Computed values

DD-RSH-CAM with spin-orbit coupling run on BeSnF₄ (C2, No. 5) finished: calculated lowest direct band-to-band transition energy minus band gap in DD-RSH-CAM = 0.22 eV
DD-RSH-CAM with spin-orbit coupling run on Ag₃SI (R3, No. 146) finished: calculated lowest direct band-to-band transition energy minus band gap in DD-RSH-CAM = 0.44 eV
DD-RSH-CAM with spin-orbit coupling run on Ag₂CdTeI₂ (Imm2, No. 44) finished: calculated lowest direct band-to-band transition energy minus band gap in DD-RSH-CAM = 0.00 eV
DD-RSH-CAM with spin-orbit coupling run on SnGeI4 (P21) finished: calculated lowest direct band-to-band transition energy minus band gap in DD-RSH-CAM = 0.08 eV
DD-RSH-CAM with spin-orbit coupling run on ZnHf(BO₃)₂ (R-3, No. 148) finished: calculated lowest direct band-to-band transition energy minus band gap in DD-RSH-CAM = 0.12 eV
DD-RSH-CAM with spin-orbit coupling run on BaHgSnS4 (Ama2) finished: calculated lowest direct band-to-band transition energy minus band gap in DD-RSH-CAM = 0.00 eV
DD-RSH-CAM run on K2VF7 (Cmme) finished: calculated lowest direct band-to-band transition energy minus band gap in DD-RSH-CAM = 0.00 eV
DD-RSH-CAM with spin-orbit coupling run on ordered NaBr₀.₂Cl₀.₈ (R-3m, No. 166) finished: calculated lowest direct band-to-band transition energy minus band gap in DD-RSH-CAM = 0.00 eV